First-principles data

DFT-r2SCAN predicts that tetragonal Zr3Sc (P4/mmm) has a lowest zone-centre optic mode frequency (negative when imaginary) of 87.09 cm^-1. PET-OMat-S (machine-learned potential) gives monoclinic ordered ZnGaSnSb2.5P0.5 (C2) a lowest zone-centre optic mode frequency (negative when imaginary) of 39.02 cm^-1.